Task: estimate the r²SCAN result for rhombohedral Ca4N2HCl in R-3m.
Answer: volume 17.5 Å³ per atom

Task: estimate the r²SCAN result for orthorhombic Y-Pt compound Y2Pt in Pnma.
Answer: volume 25.2 Å³ per atom

Task: estimate the BEEF-vdW result for cubic U-Ni-Al compound UNi4Al in F-43m ((001) plane strained biaxially by +2%).
Answer: volume 14.0 Å³ per atom

Q: What does SOGGA give for monoclinic Sr3Hg2P4 (strontium mercury phosphide) in C2/m?
A: The volume is 23.6 Å³ per atom.

Task: estimate the HSE06 result for RbKC2O2 in Cmcm (-3% uniaxial strain along [010]).
Answer: volume 17.6 Å³ per atom

Q: What does PBEsol give for orthorhombic Fe-Pt-Ni compound Fe2PtNi5 in Cmmm ((001) plane strained biaxially by +1.5%)?
A: The volume is 11.4 Å³ per atom.

Q: What does optPBE-vdW give for tetragonal WIn2OF5 in I4mm (under 3 GPa pressure)?
A: The volume is 16.8 Å³ per atom.

Q: What does r²SCAN give for tetragonal Ta16Cu2Au2AlGa3 in I422 (under 4.5 GPa pressure)?
A: The volume is 16.6 Å³ per atom.